First-principles data

1. Ca1 Ga2 Pb2 Zr1 in #38, (0 1 0) facet, thickness t = 8.7 Å: PBE density of states within about 0.2 eV of the Fermi level 0.586 states/eV per atom
2. Mn2SiGe in P21: r2SCAN density of states within about 0.2 eV of the Fermi level 0.298 states/eV per atom, spin polarisation near the Fermi level -47.11 %, largest spin moment on one atom 2.286 μB
3. La3Sc in Imm2, (100) surface, 5.4 Å film: PBEsol density of states within about 0.2 eV of the Fermi level 1.885 states/eV per atom
4. HfZr2MoC4 in Cm, (010) surface, 8.1 Å film: PBE density of states within about 0.2 eV of the Fermi level 0.345 states/eV per atom
5. C40 niobium disilicide in #180, (0001) facet, thickness t = 6.6 Å: PBEsol density of states within about 0.2 eV of the Fermi level 0.901 states/eV per atom
6. HfPtSi2 in Pmc21, (010) surface, 6.8 Å film: PBEsol density of states within about 0.2 eV of the Fermi level 0.676 states/eV per atom
7. As1 Be1 Ge1 P1 in #160: r²SCAN+D3(BJ) density of states within about 0.2 eV of the Fermi level 0.047 states/eV per atom
8. Au1 Pt3 in #221: PBEsol density of states within about 0.2 eV of the Fermi level 1.113 states/eV per atom
9. yttrium hypocarbide electride, (11$\bar{2}$0) facet, thickness t = 7.1 Å: PBEsol density of states within about 0.2 eV of the Fermi level 0.916 states/eV per atom
10. O4 Ru1 Ti1 in #65, (1 0 0) facet, thickness t = 9.7 Å: PBEsol density of states within about 0.2 eV of the Fermi level 0.542 states/eV per atom, spin polarisation near the Fermi level -18.61 %
11. FePtNi in P3m1, (11-20) surface, 6.6 Å film: PBEsol density of states within about 0.2 eV of the Fermi level 0.984 states/eV per atom, spin polarisation near the Fermi level -43.95 %, largest spin moment on one atom 3.022 μB
12. B2 nickel monoaluminide, (1 1 0) facet, thickness t = 16.4 Å: optB88-vdW density of states within about 0.2 eV of the Fermi level 0.487 states/eV per atom